DFT results

When an O atom (bonded to 2 In, 1 Ga and 1 Zn; 3.27 Å from the defect) at interstitial H (charge +1; as a hydroxyl; nearest metals Ga at 2.5 Å, Ga at 2.6 Å, In at 2.6 Å, In at 2.7 Å and In at 2.7 Å) in amorphous phase of InGaZnO4 (3 K/ps quench) is calculated with HSE06 on r2SCAN geometries (remark: such values missed their lab check; a learned potential made the glass), the ¹⁷O quadrupolar coupling constant C_Q is 2.55 MHz.